First-principles data

r²SCAN run on SnSr₂Ba₂S₅ (space group P1), P1 order with 56% unlike pairs (remark: doubtful: it includes the strain energy of another functional's geometry) finished: energy relative to the Cm order = -15.46 meV/atom
TM run on Ni₃Zn (space group I4/mmm) finished: net magnetic moment = 0.32 μB/atom